First-principles data

Crystal & Symmetry & Case & Theory & Result \\
\hline
La4FeCuCo2Ge8 & Cm & -1.5% biaxial strain in the (001) plane & DFT-LDA & density of states within about 0.4 eV of the Fermi level 0.574 states/eV per atom \\
FeSn4 & P4/mcc & - & HSE06 hybrid DFT & density of states within about 0.4 eV of the Fermi level 0.224 states/eV per atom; shear modulus (Hill average) 53.12 GPa; Young's modulus (Hill average) 126.3 GPa; elastic constant C11 190.0 GPa; elastic constant C12 6.15 GPa; elastic constant C13 16.32 GPa \\
LaLu2O4 & Cmcm & - & vdW-DF-cx & density of states within about 0.4 eV of the Fermi level 0.225 states/eV per atom \\
La4Zn4Mg3In & Pm & on the lattice of La4Zn4Al3In & r2SCAN meta-GGA & density of states within about 0.4 eV of the Fermi level 0.718 states/eV per atom \\
Ba3CaTa4Ir4 & I4mm & - & OFR2 & density of states within about 0.4 eV of the Fermi level 0.830 states/eV per atom \\
Sn4Ta4TeSe3 & I4mm & -2% isotropic strain within the (001) plane & HSE06+D3(BJ) & density of states within about 0.4 eV of the Fermi level 0.487 states/eV per atom; mean in-plane stress, positive in tension -0.986 GPa \\
Zn3Mn3Se2Te4 & P3m1 & - & vdW-DF & density of states within about 0.4 eV of the Fermi level 0.469 states/eV per atom; spin polarisation near the Fermi level -78.80 %; largest spin moment on one atom 4.643 μB \\
Pt5Al6 & Immm & - & AM05 & density of states within about 0.4 eV of the Fermi level 0.312 states/eV per atom \\
BaCrF6 & R-3m & spin polarisation off & DFT (PBEsol) & density of states within about 0.4 eV of the Fermi level 1.034 states/eV per atom; energy relative to the ferromagnetic start 925.2 meV per Cr atom \\
TiWRu3Co2Ni & I212121 & under 2 GPa & DFT (PBEsol) & density of states within about 0.4 eV of the Fermi level 0.977 states/eV per atom \\
Nb2Pt2GeSi & Pmc21 & with the lattice vectors of Nb2Ni2GeSi & r2SCAN meta-GGA & density of states within about 0.4 eV of the Fermi level 0.475 states/eV per atom \\
TiRhP & Pnma & - & HSEsol & density of states within about 0.4 eV of the Fermi level 0.195 states/eV per atom \\
Nb2Re2S5Te3 & P3m1 & -2% isotropic strain within the (0001) plane & r²SCAN+D3(BJ) & density of states within about 0.4 eV of the Fermi level 0.685 states/eV per atom; energy relative to the unstrained cell 6.730 meV/atom; mean in-plane stress, positive in tension -2.572 GPa \\
Hf3FeCo2 & P-3m1 & - & r2SCAN meta-GGA & density of states within about 0.4 eV of the Fermi level 0.434 states/eV per atom; spin polarisation near the Fermi level 56.23 %; largest spin moment on one atom 1.308 μB \\
Nb4TeS7 & P3m1 & sheared by +3.38% between the [11-20] and [0001] axes & DFT-LDA & density of states within about 0.4 eV of the Fermi level 0.549 states/eV per atom \\
V5Rh6Ni & Immm & -2% axial strain in the [100] direction & DFT (PBEsol) & density of states within about 0.4 eV of the Fermi level 0.998 states/eV per atom; energy relative to the unstrained cell 2.974 meV/atom; uniaxial stress, positive in tension -3.571 GPa \\